{"formula": "Bi/1H-MoS2 monolayer with one upper-face S monovacancy (one Bi atom, no substrate)", "case": "adsorption minimum, atom coming from beneath the sheet", "xc": "r²SCAN+rVV10", "net atomic charge of Bi from Bader analysis [e]": 0.52, "Hirshfeld-partitioned spin magnetization on Bi [μB]": 1.76, "N↑ − N↓ [μB]": 1, "shortest Bi–S distance d_min [Å]": 2.58}